Calculated properties

PBEsol on HSE06 geometries gives a platinum dopant on a silicon site (Pt_{Si}) in beta-Si3N4 (charge -3, spin 1/2, about C1 symmetry, nucleus: N with 3 Si at 1.72 to 1.77 Å, 4.77 Å from the atom with the most spin) an isotropic ¹⁴N hyperfine coupling a of 5.60 MHz, an axial ¹⁴N hyperfine coupling b (A∥ = a + 2b) of 0.79 MHz, a quadrupole coupling eQVzz/h of ¹⁴N of -2.19 MHz and a net spin on the atom (in its Voronoi cell) of 0.017 electrons.